{"formula": "tetragonal Cs₂LiVO₄", "sg": "No. 82", "xc": "r2SCAN", "r2SCAN electronic dielectric constant": 3.12}
{"formula": "rhombohedral NaSbTe₂", "sg": "No. 166", "xc": "r2SCAN", "r2SCAN electronic dielectric constant": 14.20}
{"formula": "rhombohedral ScAlF₆", "sg": "No. 148", "xc": "r2SCAN", "r2SCAN electronic dielectric constant": 2.06}
{"formula": "rhombohedral Na₂SnGeI₃Br₃", "sg": "No. 146", "xc": "r2SCAN", "r2SCAN electronic dielectric constant": 4.57}
{"formula": "tetragonal Pb₂TiO₄", "sg": "No. 135", "xc": "r2SCAN", "r2SCAN electronic dielectric constant": 5.80}
{"formula": "triclinic Cu₂Hg₃Ga₂S₂Cl₆", "sg": "No. 2", "xc": "r2SCAN", "r2SCAN electronic dielectric constant": 4.84}
{"formula": "tetragonal Bi₂O₂ICl", "sg": "No. 99", "xc": "r2SCAN", "r2SCAN electronic dielectric constant": 6.30}
{"formula": "orthorhombic In₅S₅Br", "sg": "No. 31", "xc": "r2SCAN", "r2SCAN electronic dielectric constant": 7.70}
{"formula": "tetragonal ScSbO₄", "sg": "No. 109", "xc": "r2SCAN", "r2SCAN electronic dielectric constant": 4.24}
{"formula": "Si29C31", "sg": "Cm", "xc": "r2SCAN", "r2SCAN electronic dielectric constant": 6.67}
{"formula": "monoclinic Ge₂Te₃", "sg": "No. 5", "xc": "r2SCAN", "r2SCAN electronic dielectric constant": 9.84}
{"formula": "tetragonal Bi₂O(SeO₃)₂", "sg": "No. 138", "xc": "r2SCAN", "r2SCAN electronic dielectric constant": 5.17}